DFT results

Q: What does ωB97M(2)//PBE0-D3(BJ) give for the gas-phase reaction TaEtCl4 → TaHCl4 + C2H4 (remark: not checked against measurements)?
A: The heat of reaction at 298 K (ΔH, negative if exothermic) is 126.6 kJ mol⁻¹.

Task: estimate the CCSD(T)//ωB97X-D3(BJ) result for the gas-phase reaction InF<sub>3</sub> + HI → InF<sub>2</sub>I + HF.
Answer: heat of reaction ΔH at 298 K -98.0 kJ mol⁻¹

Q: What does r²SCAN-D4//ωB97X-D3(BJ) give for the gas-phase protolysis MoH2Cp2 + HI → MoHCp2I + H2 (remark: the same calculation in ωB97M-V missed its lab check on transition metals' reaction enthalpies)?
A: The heat of reaction ΔH at 298 K is -73.8 kJ mol⁻¹.

Q: What does r²SCAN-D4//ωB97X-D3(BJ) give for the gas-phase protolysis AlF3 + CH3CH(CH3)OH → Al(CH3CH(CH3)O)F2 + HF?
A: The heat of reaction ΔH at 298 K is 38.9 kJ mol⁻¹.

Q: What does rev-vdW-DF2//PBE0-D3(BJ) give for the gas-phase reaction SiH2Br2 → SiH2Br + Br (remark: not checked against measurements)?
A: The ΔH<sub>rxn</sub> at 298 K is 370.2 kJ mol⁻¹.

Task: estimate the CCSD(T)//ωB97X-D3(BJ) result for the gas-phase oxidative addition Ru(CO)3 + SiH4 → RuH(SiH3)(CO)3 (remark: the same calculation in ωB97M-V missed its lab check on transition metals' reaction enthalpies).
Answer: heat of reaction ΔH at 298 K -160.7 kJ mol⁻¹

Task: estimate the ωB97M-V//ωB97X-D3(BJ) result for the gas-phase protolysis SiH3N(CH3)2 + HCl → SiH3Cl + HN(CH3)2.
Answer: heat of reaction ΔH at 298 K -39.6 kJ mol⁻¹, reaction free energy ΔG at 100 °C and 1 bar -42.8 kJ mol⁻¹, reaction free energy ΔG at 200 °C and 1 bar -43.5 kJ mol⁻¹, reaction free energy ΔG at 300 °C and 1 bar -44.1 kJ mol⁻¹ and reaction free energy ΔG at 400 °C and 1 bar -44.6 kJ mol⁻¹

Task: estimate the PBE0-D3(BJ) result for the gas-phase reaction WOF4 + NH3 → WOF3(NH2) + HF (remark: not checked against measurements).
Answer: heat of reaction at 298 K (ΔH, negative if exothermic) 51.6 kJ mol⁻¹ and entropy change of the reaction at 298 K and 1 bar 7 J/(mol K)

Task: estimate the ωB97M-V//ωB97X-D3(BJ) result for the gas-phase insertion IrCl3 + SiH2 → Ir(SiH2Cl)Cl2 (remark: this method missed its lab check on transition metals' reaction enthalpies; strong spin-orbit coupling is left out).
Answer: heat of reaction ΔH at 298 K -409.1 kJ mol⁻¹, reaction free energy ΔG at 100 °C and 1 bar -353.0 kJ mol⁻¹, reaction free energy ΔG at 200 °C and 1 bar -337.4 kJ mol⁻¹, reaction free energy ΔG at 300 °C and 1 bar -321.7 kJ mol⁻¹ and reaction free energy ΔG at 400 °C and 1 bar -306.2 kJ mol⁻¹

Q: What does ωB97M-V//PBE0-D3(BJ) give for the gas-phase reaction RuO4 → RuO2 + O2 (remark: not checked against measurements; unsure, as CCSD(T) disagrees)?
A: The ΔH<sub>rxn</sub> at 298 K is 194.5 kJ mol⁻¹.

Task: estimate the PBE0-D3(BJ)//ωB97X-D3(BJ) result for the gas-phase reaction CH3CH2OH + Si(OCH3)(OSiH3)3 → CH3OH + Si(OSiH3)3(OCH2CH3) (second reactant: a molecular model of a methoxy group; surface modeled: silica) (remark: not checked against measurements).
Answer: heat of reaction ΔH at 298 K -2.1 kJ mol⁻¹

Task: estimate the ωB97M(2)//PBE0-D3(BJ) result for the gas-phase reaction BMe2(NHEt) → BMe2(NH2) + C2H4 (remark: not checked against measurements).
Answer: heat of reaction at 298 K (ΔH, negative if exothermic) 71.5 kJ mol⁻¹

Task: estimate the CCSD(T)//ωB97X-D3(BJ) result for the gas-phase ligand exchange SiH3N(CH3)2 + Al(C2H5)3 → SiH3CH2CH3 + Al(N(CH3)2)(C2H5)2 (remark: not checked against measurements).
Answer: heat of reaction ΔH at 298 K -54.8 kJ mol⁻¹

Q: What does r²SCAN-D4//PBE0-D3(BJ) give for the gas-phase reaction BiH2(NEtMe) → BiH + HNEtMe (remark: not checked against measurements; spin-orbit coupling is treated only roughly)?
A: The heat of reaction at 298 K (ΔH, negative if exothermic) is -21.4 kJ mol⁻¹.

Task: estimate the PW6B95-D3(BJ)//ωB97X-D3(BJ) result for the ligand-exchange pathway from Rh(CH<sub>2</sub>CHCH<sub>2</sub>)(CO)<sub>2</sub> + AlH<sub>3</sub> to RhH(CO)<sub>2</sub> + AlH<sub>2</sub>(CH<sub>2</sub>CHCH<sub>2</sub>) in the gas phase (remark: not checked against measurements).
Answer: heat of reaction ΔH at 298 K 84.2 kJ mol⁻¹

Q: What does PBE0-D3(BJ)//ωB97X-D3(BJ) give for SiF<sub>4</sub> + CH<sub>3</sub> → SiF<sub>3</sub> + CH<sub>3</sub>F (abstraction, gas phase)?
A: The heat of reaction ΔH at 298 K is 204.2 kJ mol⁻¹.

Task: estimate the r²SCAN-D4//ωB97X-D3(BJ) result for the ligand-exchange pathway from SiF<sub>4</sub> + SiH<sub>3</sub>N(CH<sub>3</sub>)<sub>2</sub> to SiF<sub>3</sub>N(CH<sub>3</sub>)<sub>2</sub> + SiH<sub>3</sub>F in the gas phase (remark: not checked against measurements).
Answer: heat of reaction ΔH at 298 K -12.1 kJ mol⁻¹

Q: What does PBE0-D3(BJ)//ωB97X-D3(BJ) give for the gas-phase abstraction Ru(cymene)(tmm) + OH → Ru(cyclo[C(CH(CH3)2)CHCHC(CH2)CHCH])(tmm) + H2O (cymene: p-cymene, tmm: trimethylenemethane) (remark: the same calculation in ωB97M-V missed its lab check on transition metals' reaction enthalpies)?
A: The heat of reaction ΔH at 298 K is -111.7 kJ mol⁻¹.

Task: estimate the r²SCAN+rVV10//PBE0-D3(BJ) result for the gas-phase reaction Co(CO)3(NO) → Co(CO)2(NO) + CO (remark: the same calculation in ωB97M-V missed its lab check).
Answer: ΔH<sub>rxn</sub> at 298 K 191.2 kJ mol⁻¹

Q: What does rev-vdW-DF2//PBE0-D3(BJ) give for the gas-phase reaction AlH2(CH3) → Al(CH3) + H2 (remark: the same calculation in ωB97M-V missed its lab check)?
A: The ΔH<sub>rxn</sub> at 298 K is 103.3 kJ mol⁻¹.

Task: estimate the ωB97M-V//PBE0-D3(BJ) result for the gas-phase reaction Si(CH3)3(N(C(CH3)(NCH(CH3)2))(CH(CH3)2)) → Si(CH3)3(NHCH(CH3)2) + CH3CH(CH3)NCCH2 (remark: not checked against measurements).
Answer: ΔH<sub>rxn</sub> at 298 K 119.8 kJ mol⁻¹

Q: What does PW6B95-D3(BJ)//ωB97X-D3(BJ) give for the gas-phase reaction SiCl3(CH2CH2CH3) + cyclo[NHSiH2NHSiH2] → SiCl2(CH2CH2CH3)(NHSiH2NHSiH2Cl) (second reactant: a molecular model of a silazane ring of two Si; surface modeled: silicon nitride) (remark: not checked against measurements; a structure keeps a stray imaginary mode)?
A: The heat of reaction ΔH at 298 K is -114.9 kJ mol⁻¹.

Q: What does r²SCAN-D4//ωB97X-D3(BJ) give for the ligand-exchange pathway from MoO<sub>2</sub>F<sub>2</sub> + Al(C<sub>2</sub>H<sub>5</sub>)<sub>3</sub> to MoO<sub>2</sub>(C<sub>2</sub>H<sub>5</sub>)F + Al(C<sub>2</sub>H<sub>5</sub>)<sub>2</sub>F in the gas phase (remark: not checked against measurements)?
A: The heat of reaction ΔH at 298 K is -82.4 kJ mol⁻¹.

Task: estimate the PW6B95-D3(BJ)//ωB97X-D3(BJ) result for the gas-phase ligand exchange IrCl(CO)3 + AlH(CH3)2 → IrH(CO)3 + Al(CH3)2Cl (remark: not checked against measurements).
Answer: heat of reaction ΔH at 298 K -102.6 kJ mol⁻¹